First-principles data

We ran MACE-MPA-0 (machine-learned potential) on La2ScGaO6 (lanthanum scandium gallium oxide) (P4/mmm) and found that its minimum optical phonon frequency ω_min at the Γ point (imaginary modes negative) is -114.6 1/cm. We ran GGA-PBEsol on In3GaS4 (Cmmm) (on the lattice of In3GaSe4) and found that its minimum optical phonon frequency ω_min at the Γ point (imaginary modes negative) is -154.9 1/cm. When Pt2PdNiGe4 (platinum palladium nickel germanide) (Pm) is calculated with PET-OMat-S (machine-learned potential), the minimum optical phonon frequency ω_min at the Γ point (imaginary modes negative) is 67.28 1/cm. We ran PET-OMat-S (machine-learned potential) on intermetallic RhCo6Ni5 (P3m1) and found that its minimum optical phonon frequency ω_min at the Γ point (imaginary modes negative) is 36.83 1/cm. We ran GFN1-xTB (tight binding) on B3AlP2As2 (Cm) and found that its minimum optical phonon frequency ω_min at the Γ point (imaginary modes negative) is -34.10 1/cm. We ran MACE-MPA-0 (machine-learned potential) on intermetallic TiNiAl2 (I4/mmm) (uniaxial [001] strain of +1.5%) and found that its minimum optical phonon frequency ω_min at the Γ point (imaginary modes negative) is 147.8 1/cm. When AgSbCl4 (P3m1) is calculated with PBE+D3(BJ), the minimum optical phonon frequency ω_min at the Γ point (imaginary modes negative) is 18.15 1/cm. When intermetallic TaWCo6 (P4/mmm) is calculated with PET-OMat-S (machine-learned potential), the minimum optical phonon frequency ω_min at the Γ point (imaginary modes negative) is 121.1 1/cm. We ran SevenNet-l3i5 (machine-learned potential) on SiCO4 (C2) and found that its minimum optical phonon frequency ω_min at the Γ point (imaginary modes negative) is -96.82 1/cm. When Sn3MgO4 (tin magnesium oxide) (Amm2) (+0.8% (001) biaxial strain) is calculated with PBE+D3(BJ), the minimum optical phonon frequency ω_min at the Γ point (imaginary modes negative) is 76.32 1/cm and the average electronic part of the relative permittivity is 6.385. We ran GGA-PBEsol on CdMg4SSe4 (Imm2) and found that its minimum optical phonon frequency ω_min at the Γ point (imaginary modes negative) is 41.64 1/cm, its average electronic part of the relative permittivity is 5.042 and its polarization-averaged long-wavelength refractive index is 2.245. We ran SevenNet-l3i5 (machine-learned potential) on Ge6SiO8 (P6_3mc) and found that its minimum optical phonon frequency ω_min at the Γ point (imaginary modes negative) is -148.4 1/cm. We ran PET-OMat-S (machine-learned potential) on an isolated sheet of WNbS2Te2 and found that its minimum optical phonon frequency ω_min at the Γ point (imaginary modes negative) is 89.06 1/cm. When anti-CdCl2-type Cs2O (R-3m) (-1.2% (0001) biaxial strain) is calculated with DFT-LDA, the minimum optical phonon frequency ω_min at the Γ point (imaginary modes negative) is 54.59 1/cm. We ran GGA-PBEsol on Si (C2/m) (+3.6% axial strain along [100] at fixed cross-section) and found that its minimum optical phonon frequency ω_min at the Γ point (imaginary modes negative) is 79.56 1/cm. When Y2ScInN4 (yttrium scandium indium nitride) (I4/mmm) (+2% (110) biaxial strain) is calculated with GGA-PBEsol, the minimum optical phonon frequency ω_min at the Γ point (imaginary modes negative) is 76.45 1/cm.